{"formula": "hexagonal Sc4TlS3", "sg": "P6_3/mmc", "case": "(20-23) surface plane", "xc": "r²SCAN", "surface energy γ [J m-2]": 1.1}
{"formula": "cubic AlHgCs2Br6", "sg": "Fm-3m", "case": "(1 1 0) surface plane", "xc": "r2SCAN+rVV10", "remark": "perhaps lowered by a distortion", "surface energy γ [J m-2]": 0.2}